Computed values

We ran PBEsol on the (001) surface of ZrGeO4 (I41/a) (7.9 Å film) and found that its γ_surf is 1.08 J m⁻². We ran optB86b-vdW on MoTi(1 0 0) surface (Cmmm) (7.9 Å film) (remark: doubtful: it includes the strain energy of another functional's geometry) and found that its γ_surf is 2.73 J m⁻². We ran PBE on the (010) surface of NbTaSi2 (Amm2) (8.2 Å film) and found that its γ_surf is 2.09 J m⁻². We ran PBEsol on BeS2SeZn2(0 1 0) surface (Imm2) (16.7 Å film) and found that its γ_surf is 0.56 J m⁻². We ran PBE on the (001) surface of BaLa2ZrO6 (P21/c) (9.0 Å film) (remark: doubtful: it includes the strain energy of another functional's geometry) and found that its γ_surf is 0.75 J m⁻². We ran PBEsol on fluorite-type AuIn2(1 1 0) surface (9.2 Å film) and found that its γ_surf is 0.73 J m⁻². When the (11-20) surface of MoRu (P-6m2) (5.5 Å film) is calculated with PBEsol, the γ_surf is 3.02 J m⁻². We ran SevenNet-l3i5 (machine-learned potential) on MoPt2(0 0 1) surface (Immm) (8.4 Å film) and found that its γ_surf is 2.00 J m⁻². When Hf2N5NbTi2(0 1 0) surface (Imm2) (4.4 Å film) is calculated with PBEsol, the γ_surf is 1.58 J m⁻². When rocksalt scandium(III) nitride(1 1 0) surface (6.4 Å film) is calculated with PBEsol (remark: doubtful: it includes the strain energy of another functional's geometry), the γ_surf is 2.68 J m⁻². When CoCuNi(11-20) surface (P3m1) (5.0 Å film) is calculated with PBE, the γ_surf is 2.04 J m⁻². When ordered In0.5Ga0.5N(0 1 0) surface (Cm) (8.4 Å film) is calculated with PBEsol, the γ_surf is 1.52 J m⁻². We ran PET-OMat-S (machine-learned potential) on the (100) surface of Co6Pd (C2/m) (7.8 Å film) and found that its γ_surf is 2.51 J m⁻². We ran r²SCAN on chalcopyrite copper indium disulfide(1 1 0) surface (I-42d) (9.7 Å film) and found that its γ_surf is 0.52 J m⁻². When the (10-10) surface of Zr2AlN (P63/mmc) (8.4 Å film) is calculated with PBEsol, the γ_surf is 2.34 J m⁻². When ordered Zr0.5Hf0.5O2(1 0 0) surface (I-4m2) (8.0 Å film) is calculated with PBE, the γ_surf is 0.91 J m⁻².